First-principles data

HS2V (P21/m, monoclinic), (001) surface plane
functional: r²SCAN
DFT-r2SCAN adsorption energy of atomic hydrogen: 1.12 eV

Nb4GaB (P4/mcc), (102) surface
functional: r²SCAN
γ_surf: 2.56 J m-2

AsMgPSn (I212121, orthorhombic)
functional: r²SCAN
mass density: 3.93 g/cm3
E_hull (compound itself excluded from the hull): 3 meV per atom
cohesion energy: 3.22 eV/atom

AuLaO2 (P63/mmc, hexagonal)
functional: HSE
ΔH_f: -2.26 eV/atom

Nb2WMo (Immm)
functional: revTPSS
calculated bandgap: 0.00 eV

Ag3P11 (Cm, monoclinic)
functional: the study of doping limits (r2SCAN, against HSE06's band edges)
p-type pinning level E_pin − E_VBM: -0.37 eV

AlInSb2 (I-42d, tetragonal)
functional: HSE
calculated bandgap: 1.24 eV

orthorhombic nickel arsenate, (110) surface plane
functional: r2SCAN+U+rVV10
γ_surf: 1.46 J m-2

Cd5TeSe4 (R3m), (11-26) surface
functional: r²SCAN
γ_surf: 0.48 J m-2

BaO4Sn3 (P-62c, hexagonal)
functional: r2SCANh
calculated bandgap: 2.71 eV

1T-titanium diselenide (P-3m1, trigonal), (0001) surface plane
functional: r2SCAN+rVV10
γ_surf: 0.18 J m-2

TiV2C3 (C2/m), (131) surface
functional: r²SCAN
γ_surf: 1.47 J m-2

K6OTe2 (P-3m1, trigonal)
functional: r2SCAN+rVV10
Wulff shape elongation: 1
flatness of the equilibrium crystal shape: 1.39
percentage area of the main crystallographic form in the equilibrium habit: 29 %
average surface energy of the equilibrium crystal shape: 0.35 J m-2
formation energy of a 5-nanometer particle: -1.152 eV/atom
particle sphericity from the Wulff construction: 0.943

IrOY3 (Cmcm, orthorhombic), point defect N_i
functional: r²SCAN
remark: with one O atom pushed out of its site
lattice volume expansion due to a single nitrogen interstitial: 8.5 Å3

MgNi2Y2 (P4/mbm, tetragonal), (310) surface plane, no spin
functional: r²SCAN
γ_surf: 1.23 J m-2

Ca3Pd4Y (P4/mmm, tetragonal)
functional: r²SCAN
mean atomic volume: 21.6 Å^3/atom

Sc24Ti8N33 (Fmm2), no spin
functional: r²SCAN
ΔH_f: -2.02 eV/atom

PaPt3 (P63/mmc), (10-10) surface
functional: r²SCAN
γ_surf: 1.60 J m-2

yttrium orthosilicate (Y2SiO5) (C2/c, monoclinic)
functional: DD-RSH-CAM with spin-orbit coupling
calculated smallest vertical gap relative to the band gap E_g, both from DD-RSH-CAM: 0.03 eV

Li2Sr2Zn15 (R-3m, rhombohedral)
functional: r²SCAN
mass density: 6.14 g/cm3
E_hull (compound itself excluded from the hull): 17 meV per atom
cohesion energy: 1.74 eV/atom
electronic density of states at the Fermi level N(E_F): 0.28 per eV per atom

AgAlZn2 (Pmm2, orthorhombic), (010) surface plane
functional: r²SCAN
remark: on the ZnAl side of (010), C next to Al, H to Al and Zn
CH4 dissociated-state energy with the fragments next to each other (r2SCAN meta-GGA): 0.82 eV

NiSi2Tm (Cmcm, orthorhombic), (001) surface plane, no spin
functional: r²SCAN
γ_surf: 1.52 J m-2

Ca7ZnGe16O40 (P1)
functional: HSE
mean atomic volume: 11.3 Å^3/atom

popovite (As2Cu5O10)
functional: HSE
largest local moment: 0.75 μB
magnetisation μ_0M: 0.00 T
FM stabilisation energy against the most favourable competing order: -8 meV per magnetic atom